Calculated properties

According to r2SCAN+rVV10, copper at an interstitial site in Ca3Pd4Bi8 intermetallic (Pbam) has a binding energy of a single interstitial Cu atom of -0.81 eV, a relaxation volume of one Cu interstitial of 14.1 Å3 and a change in total magnetic moment of the cell on adding one Cu atom of 0.00 μB. According to r2SCAN+rVV10, the magnesium cadmium selenide Mg3CdSe4 (Pmn2_1) has a calculated energy gap of 2.72 eV. At the r²SCAN level, a (201) slab of CaNi3Al2 intermetallic (Cmmm) (no spin) shows a surface energy γ of 1.45 J m-2. At the r²SCAN level, AuSi15B8P8 (C2) shows an E_f of -0.13 eV/atom.